DFT results

| Crystal | Space group | System | Method | Result |
|---|---|---|---|---|
| Be₂CuScTe₄ | I4̄2m | lattice parameters set to Be₂CuGaTe₄ values | HSE06 | bulk modulus 69 GPa |
| Sn4GeSiC2 | Pm | +3% uniaxial strain along [100] | r2SCAN | lattice parameter along the a axis 6.635 Å; unit-cell parameter b 3.909 Å; c lattice constant 7.029 Å; theoretical density 5.461 g/cc; mean nearest-neighbour (NN) spacing 2.148 Å; shortest Sn nearest-neighbour distance 2.293 Å |
| Na₂Ta₂Se₃S | P3m1 | -1% (0001) biaxial strain | HSE06 | lattice parameter along the a axis 3.441 Å; c lattice constant 14.87 Å; theoretical density 7.370 g/cc; mean nearest-neighbour (NN) spacing 2.633 Å; shortest Se nearest-neighbour distance 2.588 Å; distance from selenium to the furthest atom in its first coordination sphere 2.919 Å |
| EuCo₄As₃ | P4/mmm | - | PBEsol | theoretical density 8.601 g/cc; mean nearest-neighbour (NN) spacing 2.382 Å; lattice parameter along the a axis 3.786 Å; c lattice constant 8.249 Å; average first-shell bond length around the As site 2.296 Å |